DFT results

Mn in place of Ti at the 180° domain wall on (100) in tetragonal PbTiO3, with a and b clamped to SrTiO3, charge 0, defect at (0.5, 0.5, 0.5) of the non-polar parent's cell, one defect per 65 Å² of wall by r2SCAN+rVV10 -> shortest bond of Mn (at its best place at the wall) 1.82 Å, Bader charge of Mn (at its best place at the wall) 1.99 e, magnetic moment of Mn (at its best place at the wall) 2.66 μB, shortest bond of Mn (in its preferred domain) 1.78 Å, Bader charge of Mn (in its preferred domain) 1.98 e, magnetic moment of Mn (in its preferred domain) 2.63 μB